Simulation summary

Task: estimate the SevenNet-l3i5 (machine-learned potential) result for a neutral vacancy on the O sublattice (next to 2 Ti) in Ba$_3$Ti$_2$SnO$_9$ (P-3m1, #164) (relative to the pure elements, supercell of 30 atoms).
Answer: ΔE$_f$ 5.4 eV